initially bare W(110), then modified (added O: 4.7 per nm²), recoil ejection of W from the surface, kick along the outward normal to the W atom, which has 10 W-W and 2 W-O bonds to the surface and lies 1.15 Å below the highest atom, 0.85 nm² cell at 0 K, one trajectory after a recoil of 12.58 eV by r²SCAN molecular dynamics -> maximum attractive force on the departing W atom 4.97 eV/Å, displacement of W along the outward surface normal at the maximum restoring force 0.54 Å, outgoing angle θ_out measured from the normal as the W gets clear of the surface 39 °, E_kin,∥(W) on clearing the surface 0.25 eV, substrate kinetic energy as the tungsten atom escapes from the surface 1.02 eV, largest slab-atom displacement at the moment the ejected W comes clear 0.90 Å